## PdSe2 (R-3m)
r²SCAN+rVV10 results
perceptual lightness L*: 79
CIELAB a* (+ red, − green): 0.00
b*: -2
chroma C*: 2

## MgCu2Al5 (Immm)
r²SCAN results
perceptual lightness L*: 89
CIELAB a* (+ red, − green): 0.00
b*: -3
chroma C*: 3

## La8NiCu2 (C2/m)
r²SCAN results
perceptual lightness L*: 85
CIELAB a* (+ red, − green): -2
b*: 4
chroma C*: 5

## Sr2Zn7In (P-4m2)
r²SCAN results
perceptual lightness L*: 87
CIELAB a* (+ red, − green): -8
b*: 11
chroma C*: 13

## CaScPt (Pnma)
r²SCAN results
perceptual lightness L*: 75
CIELAB a* (+ red, − green): -2
b*: 17
chroma C*: 17

## Y5SiS5 (C2/m)
r²SCAN results
perceptual lightness L*: 55
CIELAB a* (+ red, − green): 5
b*: 5
chroma C*: 7

## ScHfPdCu (F-43m)
r²SCAN results
perceptual lightness L*: 69
CIELAB a* (+ red, − green): 11
b*: 17
chroma C*: 20

## Zr3RuS6 (R-3)
r²SCAN results
perceptual lightness L*: 61
CIELAB a* (+ red, − green): 1
b*: -1
chroma C*: 2

## CaCrFeC2 (I-4m2)
r²SCAN results
perceptual lightness L*: 67
CIELAB a* (+ red, − green): 2
b*: 3
chroma C*: 4

## Ca2Pt6AsP (Pmmn)
r²SCAN results
perceptual lightness L*: 77
CIELAB a* (+ red, − green): 0.00
b*: -1
chroma C*: 1

## EuMn2Sb2 (P-3m1)
r²SCAN+rVV10 results
perceptual lightness L*: 68
CIELAB a* (+ red, − green): -1
b*: -3
chroma C*: 3

## Pd2PbBi (Cm)
r²SCAN results
perceptual lightness L*: 84
CIELAB a* (+ red, − green): 0.00
b*: 2
chroma C*: 2

## Pd3Ge (Cmcm)
r²SCAN results
perceptual lightness L*: 79
CIELAB a* (+ red, − green): 1
b*: 6
chroma C*: 6

## Hf3Ni4Si2 (P-62m)
r²SCAN results
perceptual lightness L*: 80
CIELAB a* (+ red, − green): -6
b*: 6
chroma C*: 9

## tetragonal triuranium silicide
r²SCAN results
perceptual lightness L*: 84
CIELAB a* (+ red, − green): 1
b*: 3
chroma C*: 3

## Mn2Ni (I4_1/amd)
r²SCAN results
perceptual lightness L*: 81
CIELAB a* (+ red, − green): 1
b*: 0.00
chroma C*: 1

## CaCdPb (P-62m)
r²SCAN results
perceptual lightness L*: 82
CIELAB a* (+ red, − green): 0.00
b*: 2
chroma C*: 2

## MnCoPdGa (F-43m)
r²SCAN results
perceptual lightness L*: 78
CIELAB a* (+ red, − green): -6
b*: 12
chroma C*: 13

## Tb4Sb3 (I-43d)
r²SCAN+rVV10 results
perceptual lightness L*: 66
CIELAB a* (+ red, − green): 4
b*: -3
chroma C*: 5

## Mg2WPt9 (P4/mmm)
r²SCAN results
perceptual lightness L*: 85
CIELAB a* (+ red, − green): 2
b*: 3
chroma C*: 4

## GdCdSn2 (P4/mmm)
r²SCAN results
perceptual lightness L*: 83
CIELAB a* (+ red, − green): 0.00
b*: 2
chroma C*: 2

## Sc2RhIrAl4 (Amm2)
r²SCAN results
perceptual lightness L*: 77
CIELAB a* (+ red, − green): 2
b*: 6
chroma C*: 6

## Y3RhGe3 (C2/m)
r²SCAN results
perceptual lightness L*: 71
CIELAB a* (+ red, − green): 0.00
b*: -2
chroma C*: 2

## ZrGa2 (Imma)
r²SCAN results
perceptual lightness L*: 78
CIELAB a* (+ red, − green): 2
b*: -1
chroma C*: 2